Simulation summary

CaMgBiH (P4/nmm)
functional: vdW-DF3-opt1
mean atomic volume: 21.3 Å³/atom

BeCdSn2SbAs3 (Cm)
functional: DFT-HSE06
mean atomic volume: 26.4 Å³/atom